{"compound": "product state of O-H* + Ru(EtCp)(dmpd) → O-Ru(EtCp)* + Hdmpd on a-Al2O3 at 7.2 OH nm⁻²", "system": "reaction Ru(EtCp)* + H2 → RuH(EtCp)* + H* (with that H on an atom that held the fragment), 1.11 nm² surface unit cell, gas-phase pressure of 10 Pa", "method": "transition-state theory on optB88-vdW//r2SCAN+rVV10", "remark": "not checked against measurements; one patch of a glass that a learned potential made; the slab has a lower form", "log10 of the rate constant of the reverse reaction in s⁻¹ at 250 °C": 10.0}
{"compound": "bare W(110) slab", "system": "reaction C11H26NSi* + H2O → C11H27NOSi + H* at a full inhibitor layer of (dimethylamino)dimethyl(octyl)silane (bound by SiMe2(nOct)(NMe2) → SiC11H26N* + CH3*; 1.3 per nm²), 1.48 nm² surface unit cell, gas-phase pressure of 10 Pa", "method": "transition-state theory on r2SCAN+rVV10", "remark": "this method missed its lab check on layers' densities and losses; crowded by its periodic images; the reference surface relaxed to a lower form", "log10 of the rate constant of the reverse reaction in s⁻¹ at 250 °C": -7.3, "log10 of the probability of reaction per gas-surface collision at 250 °C": -13.1}